GeSiO4 in F-43m, at 1.5 GPa / DFT (PBE) / V/N: 19.1 A^3/atom
In₂B₃N₅ in Fmm2, pressure: 0.5 GPa / rev-vdW-DF2 / V/N: 11.4 A^3/atom
SnGeSb₄Te₈ in R3̄m / rVV10 / V/N: 33.3 A^3/atom
MnFe₂ in P3̄m1, -1.5% equibiaxial strain in (0001) / DFT (r2SCAN) / V/N: 9.9 A^3/atom